Calculated properties

According to MS-B86bl, Ba₂AuN (No. 160) has a conduction-band effective mass of 0.42 m0.